First-principles data

When the reaction Ru(Cp)* + H* → Ru* + CpH* on Ru(10-15) is calculated with r²SCAN+rVV10//rev-vdW-DF2 (remark: this method puts whole depositions too far uphill), the reaction energy (each species adsorbed separately) is 0.90 eV.